Calculated properties

Q: What does transition-state theory on ωB97M-V//r²SCAN+rVV10 give for (benzene)(1,3-cyclohexadiene)ruthenium adsorbed on a-Ta₂O₅ with a surface OH coverage of 4.7 per nm² (1.27 nm² cell) (remark: not checked against measurements; one patch of a glass that a learned potential made; the slab has a lower form)?
A: The Arrhenius activation energy of molecular desorption (250 °C) is 1.24 eV, the log10 of the rate constant of molecular desorption in s⁻¹ (150 °C) is 3.3, the log10 of the rate constant of molecular desorption in s⁻¹ (250 °C) is 6.1, the log10 of the rate constant of molecular desorption in s⁻¹ (350 °C) is 8.0 and the log10 of the rate constant of molecular desorption in s⁻¹ (450 °C) is 9.4.

Task: estimate the transition-state theory on HSE06-D3(BJ)//r²SCAN+rVV10 result for MoO2Cl2 adsorbed on a full inhibitor layer of tris(dimethylamino)(methyl)silane (bound by SiMe(NMe2)3 + H* → SiC5H15N2* + C2H7N; 1.4 per nm²), less one molecule per cell, on amorphous SiO2 with 4.1 OH per nm² (1.45 nm² cell, gas at 10 Pa) (remark: not checked against measurements; one patch of a glass that a learned potential made; the slab has a lower form; with estimated vibrations).
Answer: log10 of the equilibrium fractional coverage by the intact molecule, ignoring reactions (400 °C) -6.9

Q: What does one-shot HSE06 on r²SCAN+rVV10 orbitals and geometries give for a freestanding HfO₂ membrane with (100) faces and 6 cation layers, derived from the antipolar orthorhombic Pbca polymorph (indexed on a 10.0 × 5.2 × 5.0 Å cell, with 1 H2O taken up on each face per 26 Å² cell) (remark: this method missed its lab check; sensitive to the arrangement of H; the k-mesh can miss a band edge)?
A: The ionisation energy (from the bulk band edge, mean of both faces) is 7.83 eV.

Task: estimate the CCSD(T) with measured sublimation enthalpies and rev-vdW-DF2's formation energy of the solid result for the reaction TaCl5(g) + 2 SiCl4(g) + 13/2 H2(g) → TaSi2(s) + 13 HCl(g).
Answer: reaction enthalpy at 298 K 7.75 eV